Q: What does PBEsol give for the band of the antisymmetric C-H stretch of CH3 bonded to Al (2 modes per cell) at the reacting site after the step O-SiMe3* + AlMe2(OiPr) → O-AlMe(OiPr)* + SiMe4 (earlier: SiMe3(NMe2) binds at O-H and loses NMe2 as HNMe2) on α-cristobalite SiO2(101) with 4.9 single silanols per nm² (1.6 nm² cell) (remark: not checked against measurements; the product may have lower forms)?
A: The infrared intensity I⊥ (per cell, field perpendicular to the surface plane) is 2.9 km/mol.

Q: What does r2SCAN on HSE06 geometries give for copper at a substitutional site in germanium (at the measured lattice, charge -2, spin 1/2, about Cs symmetry, nucleus: Cu with 4 Ge at 2.30 to 2.35 Å, part of the defect, 2.35 Å from the atom with the most spin) (remark: not checked against measurements; probably depends on the cell's size; sensitive to the k-mesh)?
A: The copper-63 quadrupolar coupling constant is -32.1 MHz.

Q: What does r2SCAN-D4//ωB97X-D3(BJ) give for the product complex of the gas-phase abstraction Co(tmeda)Cl2 + OH → Co(CH3N(CH2)CH2CH2N(CH3)CH3)Cl2 + H2O (triplet; tmeda: tetramethylethylenediamine) (remark: not checked against measurements; spin-contaminated)?
A: The ΔH(298 K) relative to separated reactants is -215.2 kJ mol⁻¹.

Task: estimate the PBEsol ΔSCF on r2SCAN+rVV10 geometries result for a C atom (in C3H9O3Ti; bonded to 3 H and O; one of 3 alike) of the adsorbed product of the step O-H* + Ti(OMe)4 → O-Ti(OMe)3* + MeOH on OH-terminated anatase TiO2(001) (4.7 terminal OH nm⁻²) (areal coverage of 0.78 per square nanometer) (remark: its lab check passed, but had no case like this; the real surface's full reconstruction is left out; the product may have lower forms).
Answer: C 1s core ionization energy (relative to the vacuum level of the surface with no adsorbate, calibrated using one experimental peak) 291.62 eV

Q: What does HSE06 on r2SCAN geometries give for an O atom (bonded to 2 Ga and 2 Zn; 3.91 Å from the defect) at an O vacancy with one H 2.3 Å away (charge -1; as H on metal; the missing O was bonded to 2 In and 2 Ga; the metals nearest to the vacant site are In at 1.8 Å, Ga at 2.2 Å, In at 2.4 Å, Ga at 2.4 Å and In at 2.8 Å) in amorphous indium gallium zinc oxide with an atomic ratio of In:Ga:Zn = 3:2:1 (remark: such values missed their lab check; a learned potential made the glass; metals trap two of the electrons, and in HSE06 such forms are almost never as stable as charge +1)?
A: The ¹⁷O quadrupole coupling C_Q (eQV_zz/h) is 2.33 MHz.

Task: estimate the rev-vdW-DF2 result for subsurface O_i in Cu(111) (O coverage 9.9 atoms/nm² (5 per cell), most weakly bound atom at its most stable subsurface site within 2.15 Å of the surface, the rest staying adsorbed) (remark: this method missed its lab check on pure metals; the layer reconstructs the surface, and other reconstructions may be lower; a host atom moved far off its site; metastable, as a structure with a displaced host atom lies lower; reference state: metastable, as a structure with a displaced host atom lies over 1 eV lower).
Answer: E − E(O on surface) -0.72 eV

Task: estimate the transition-state theory on PBEsol result for Ni_1 on Ru(10-10) (remark: the same calculation in r2SCAN+rVV10 missed its lab check on barriers).
Answer: rate constant k_hop(25 °C) per path, easiest direction 2e+06 s⁻¹, rate constant k_hop(100 °C) per path, easiest direction 3.7e+07 s⁻¹, rate constant k_hop(250 °C) per path, easiest direction 1.1e+09 s⁻¹ and rate constant k_hop(400 °C) per path, easiest direction 6.8e+09 s⁻¹

Task: estimate the r2SCAN+rVV10//rev-vdW-DF2 result for SiH3SiH2 adsorbed on Ni-terminated δ-Ni2Si(100) (axes b < a < c) precovered with 22.9 Ni per nm² (1.05 nm² cell) (remark: the same calculation in rev-vdW-DF2 missed its lab check on clean surfaces; may include the slab's own magnetism; a pose with a barely broken bond is lower; an adsorbed state may be short-lived).
Answer: formation energy referenced to gas-phase SiH4 and H2 -2.97 eV

Task: estimate the RPBE ΔSCF on r2SCAN+rVV10 geometries result for an N atom (bonded to 2 C and Zr, and to Mo of the surface; one of 3 alike) of intact adsorbed Zr(NEtMe)4 on bare Mo(110) (coverage 0.65 per nm²) (remark: its lab check passed, but had no case like this).
Answer: N 1s binding energy (referenced to the Fermi level, calibrated to one measured line) 398.57 eV

Q: What does HSE06 on r2SCAN+rVV10 geometries give for a substrate-free ZrO2 film with a thickness of 6 cation layers, cut parallel to the (010) plane of the polar Pca21 crystal (polar c axis, coverage of 2 NH3 per 27 Å² on each face) (remark: not checked against measurements; sensitive to the arrangement of H; the k-mesh can miss a band edge)?
A: The χ (bulk CBM, two-surface average) is -0.29 eV.

Q: What does HSE06 give for a Ga vacancy near the interface of SiO2 on polar GaN (6.0 Å into the GaN from interface 1 (Ga-face (0001) GaN against SiO2), site bonded to 4 N) (remark: one site in one model; not converged with the cell's size; an unsure charge correction; this method missed its lab check)?
A: The ε(-2/-3) − E_VBM, a-SiO2 is 3.19 eV and the (-2/-3) charge transition level below the CBM of amorphous SiO2 is 4.28 eV.

Q: What does LAK on r2SCAN geometries give for a Ga atom (neighbours O at 1.83, 1.84 and 1.89 Å; H at 1.63 Å; nearest metal In at 2.94 Å; 1.63 Å from the defect) at an O vacancy holding one H (charge 0; as H on metal; the missing O was bonded to 2 In and 1 Ga; nearest metals Ga at 2.0 Å, In at 2.1 Å, In at 2.2 Å, In at 3.2 Å and Zn at 3.3 Å) in amorphous indium gallium zinc oxide with an atomic ratio of In:Ga:Zn = 1:2:1 (remark: a learned potential made the glass; it may ionize in a larger cell; this form is never the stable one in HSE06)?
A: The s-orbital spin population in the atom's PAW sphere is 0.022 electrons, the np↑ − np↓ within the atomic PAW sphere is 0.031 electrons and the d contribution to the atomic spin moment inside the PAW sphere is 0.004 electrons.

Q: What does harmonic transition-state theory on r2SCAN+rVV10//rev-vdW-DF2 give for *CH3I → *CH3 + *I over Pt(111) (remark: the same calculation in rev-vdW-DF2 missed its lab check on barriers)?
A: The log10(kf/s⁻¹) at 200 °C is 7.4, the log10(kf/s⁻¹) at 300 °C is 8.3, the log10(kf/s⁻¹) at 400 °C is 9.0, the log10 of the reverse rate constant in s⁻¹ at 300 °C, per site at unit coverages is -5.0 and the log10 of the reactive sticking probability at 300 °C is 0.0.

Task: estimate the PBEsol result for diffusion of the pair of substitutional Mg and a vacancy on Ni sites in bulk MnP-type NiSi (remark: not checked against measurements; a path might leave an antisite behind).
Answer: migration energy barrier 2.28 eV

Task: estimate the ωB97X-D3(BJ) result for the transition state of the gas-phase ligand exchange Ga(CH3)3 + SiCl(CH3)3 → Ga(CH3)2Cl + Si(CH3)4 (singlet path).
Answer: interatomic distance R(Ga-C) of the cleaving bond 2.09 Å, MBO of the breaking Ga–C bond 0.66, interatomic distance R(Si-Cl) of the cleaving bond 2.46 Å, MBO of the breaking Si–Cl bond 0.54, Ga···Cl separation in the nascent bond 2.35 Å and Mayer bond order of the developing gallium–chlorine bond 0.52

Task: estimate the DD-PBE0 on HSE06 geometries result for the hydrogen–fluorine complex (H_i–F_O) in θ-aluminum oxide (charge +1, spin 1/2, on the O site with 3 Al at a mean 1.83 Å, about C1 symmetry, nucleus: O with 1 H at 1.44 Å and 3 Al at 1.79 to 1.94 Å, 1.44 Å from the atom with the most spin) (remark: this charge is never the stable one).
Answer: ¹⁷O Fermi contact term -170 MHz, A_dip(¹⁷O) (A∥ = A_iso + 2A_dip) -36.9 MHz, CQ(¹⁷O) 1.05 MHz and net spin within the atom's Voronoi cell 0.224 electrons

Q: What does transition-state theory on HSE06-D3(BJ)//r2SCAN+rVV10 with a CCSD(T) cluster correction give for the etch step (*C)2(*CH)CH + HF(g) → (*C)2CHF + *CH2 (HF breaking the C-C dimer bond) on H-terminated diamond(100)-(2×1), one H per dimer atom (A_cell = 1.01 nm²) (remark: r2SCAN+rVV10 missed its lab check on barriers)?
A: The log10 of the reaction rate per free site in s⁻¹ from the gas phase at 1 Torr and 25 °C is -49.6, the log10 of the reaction rate per free site in s⁻¹ from the gas phase at 1 Torr and 250 °C is -26.8, the log10 of the reaction rate per free site in s⁻¹ from the gas phase at 1 Torr and 600 °C is -14.5 and the log10 of the elementary-step rate constant in s⁻¹ from the adsorbed state at T = 25 °C is -42.8.

Q: What does RPBE give for diffusion of the pair of substitutional Sn and a vacancy on Al sites along the (112)[1-10] symmetric tilt grain boundary in θ-CuAl2 (remark: not checked against measurements)?
A: The segregation energy relative to the same defect in bulk CuAl2 (negative = favourable) is -1.06 eV.

Q: What does r2SCAN+rVV10//rev-vdW-DF2 give for the reaction SiClF* → SiCl* + F* on Mo/Si-terminated tetragonal MoSi2(110) (remark: not checked against measurements)?
A: The reaction energy at infinite separation of the adsorbed species is 0.41 eV.

Task: estimate the PBEsol + non-self-consistent spin-orbit coupling on rescaled r2SCAN geometries result for a freestanding 1.46 nm thick membrane with (110) surface orientation, made of cubic osmium monosilicide (Pm-3m, #221) (7-layer slab at 300 K, current in the [1-10] direction) (remark: not checked against measurements).
Answer: ballistic conductance divided by width (Gb/W) 7.36 G₀/nm, Sharvin conductance per unit area 0.392 ×10¹⁵ S/m², specific ballistic conductance (G/A) divided by its bulk value 1.15 and conductivity normalised by its bulk value at the same constant τ 0.617

Q: What does DD-r2SCAN give for C on Si's site next to Sb on Si's site in diamond cubic Si (Fd-3m) (net spin 1 μB at charge 0 and 0 μB at charge -1) (remark: such values missed their lab check)?
A: The emission FWHM at 0 K for hole capture in charge state -1 is 0.17 eV.

Q: What does r2SCAN give for an O atom (bonded to 1 In and 2 Ga; 2.31 Å from the defect) at an O vacancy with one H 2.4 Å away (charge -1; as H on metal; the missing O was bonded to 3 In and 1 Ga; the metals nearest to the vacant site are Ga at 1.4 Å, In at 1.9 Å, In at 2.1 Å, In at 2.5 Å and Ga at 3.4 Å) in amorphous InGaZnO4 (remark: such values missed their lab check; a learned potential made the glass; it may ionize in a larger cell; metals trap two of the electrons, and in HSE06 such forms are almost never as stable as charge +1)?
A: The ¹⁷O quadrupole coupling C_Q (eQV_zz/h) is 6.17 MHz and the asymmetry parameter η of the electric field gradient tensor is 0.24.

Q: What does r2SCAN+rVV10 give for polar orthorhombic (Pca21) ZrO2 with Zn on 3.12% of the cation sites and W on 3.12% of the cation sites (no applied stress, one quasirandom Zr30ZnWO64 supercell, single-domain homogeneous reversal by way of the T phase (P4_2/nmc)) (remark: not checked against measurements)?
A: The polarization switching barrier is 34.6 meV per formula unit, the energy difference between the reversed and initial states at fixed dopant positions is -1.2 meV per formula unit and the Ps = ΔP/2 along the c axis is 52.8 μC/cm2.

Task: estimate the dielectric-dependent range-separated hybrid r2SCAN result for substitutional CH3 on the Se site in a freestanding 2H-MoSe2 monolayer (remark: the same atoms are lower as another defect; such values missed their lab check).
Answer: (+/0) level relative to the valence band maximum 1.25 eV, (+/0) level's depth below the conduction band minimum 1.19 eV, ε(+1/0) vs. vacuum -4.74 eV, (0/-) level relative to the valence band maximum 2.06 eV, (0/-) level's depth below the conduction band minimum 0.38 eV and ε(0/-1) vs. vacuum -3.93 eV

Task: estimate the r2SCAN+rVV10 result for a shorted capacitor of polar (Pca21) Hf0.5Zr0.5O2 (111) between Rh(111) electrodes (6 cation planes thick, ordered alloy, fcc Rh strained to fit the film, abrupt single-domain model, polarization counted from cubic fluorite, with 1/2 O removed for each outermost cation at its top interface, polarized toward the top interface, at the interface that the polarization points away from) (remark: not checked against measurements).
Answer: areal number density of film O to electrode Rh contacts 11.0 per nm², d_min(O_film–Rh_electrode) 1.98 Å, mean contact distance between the film's oxygen and the electrode's rhodium atoms 2.19 Å, areal number density of film Zr to electrode Rh contacts 17.7 per nm², d_min(Zr_film–Rh_electrode) 2.90 Å and mean contact distance between the film's zirconium and the electrode's rhodium atoms 3.44 Å

Q: What does HSE06 ΔSCF give for an O atom (bonded to 3 Al at 1.81 to 1.95 Å; 2.6 Å from the defect's centre; 3.1 Å into the amorphous Al2O3 from the interface at the Ga face (0001) of GaN) at an O vacancy (charge 0; 1.1 Å into the amorphous Al2O3 from the interface at the Ga face (0001) of GaN) in a stack of Al2O3/GaN(0001) (remark: atoms' shifts narrowly missed their lab check; one small model of the interface; the glass has partly ordered)?
A: The O 1s binding energy shift with respect to the same atom without the defect is 0.10 eV.

Task: estimate the PBEsol ΔSCF on HSE06+D3(BJ) geometries result for an O atom (bonded to 2 Hf at 1.93 to 1.98 Å with an angle of 109°; 3.0 Å from the defect's centre; 1.2 Å into the amorphous HfO2 from the interface) at an O dangling bond (backed by one Hf) with Cl in place of the O (charge 0; 1.2 Å into the amorphous HfO2 from the interface) in a stack of HfO2 (amorphous) on WSe2 (monolayer) (remark: atoms' shifts narrowly missed their lab check; one small model of the interface).
Answer: O 1s BE shift (reference: mean peak position inside the amorphous HfO2, defect absent) -0.87 eV, initial-state component of the O 1s binding-energy shift, referenced to the average peak position inside the pristine a-HfO2 -0.76 eV and O 1s binding energy shift arising from final-state effects, relative to the average line inside the amorphous HfO2 in the absence of the defect -0.11 eV

Task: estimate the r2SCAN with semicore states result for a Zn atom (bonded to 4 O at 1.90 to 1.98 Å) in amorphous In-Zn oxide (In:Zn = 1:3) (defect-free, quenched sample 7) (remark: such values missed their lab check; a learned potential made the glass).
Answer: QCC C_Q for Zn-67 -14.7 MHz

Task: estimate the HSE06 on r2SCAN geometries result for an O atom (bonded to 3 In; to 3 In and 1 Zn without the defect; 3.12 Å from the defect) at an O vacancy (charge +2; the missing O was bonded to 3 In; nearest metals In at 2.2 Å, In at 2.4 Å, In at 2.7 Å, Zn at 2.9 Å and In at 3.4 Å) in amorphous ternary oxide containing indium and zinc in a mole ratio of 5 to 1 (remark: such values missed their lab check; a learned potential made the glass; the sign means little, as η is near 1).
Answer: ¹⁷O quadrupole coupling C_Q (eQV_zz/h) -4.46 MHz

Task: estimate the harmonic transition-state theory on RPBE//rev-vdW-DF2 result for H atom transfer from adsorbed AlH(CH3)Cl to the Al-terminated NiAl(100) surface, leaving Al(CH3)Cl*.
Answer: log10(kf/s⁻¹) at 200 °C 9.4, log10(kf/s⁻¹) at 300 °C 10.1, log10(kf/s⁻¹) at 400 °C 10.5, log10 of the reverse rate constant in s⁻¹ at 300 °C, per site at unit coverages 9.1 and log10 of the reactive sticking probability at 300 °C 0.0

Q: What does DD-r2SCAN give for titanium-site cadmium in tetragonal STO (total magnetic moment 1 μB for q = +1 and 0 μB for q = 0, metastable configuration at q = 0) (remark: depends on the cell's size; the host itself traps this carrier about as well; may include a distortion of the host itself)?
A: The (+/0) level relative to the valence band maximum is 0.68 eV and the (+/0) level's depth below the conduction band minimum is 3.07 eV.

Task: estimate the HSE06 result for silicon-site magnesium in zinc blende silicon carbide (3C polytype, charge -1, spin 1/2, about C3v symmetry, nucleus: C with 4 Si at 1.88 to 1.89 Å, 2.89 Å from the atom with the most spin, mean of 3 alike).
Answer: ¹³C hyperfine tensor eigenvalue with the smallest absolute value 8.07 MHz, principal ¹³C hyperfine coupling constant of intermediate magnitude 8.32 MHz, ¹³C hyperfine principal value Azz (largest in magnitude) 25.3 MHz and part of the ¹³C hyperfine constant a_iso due to core-electron spin polarization -6.07 MHz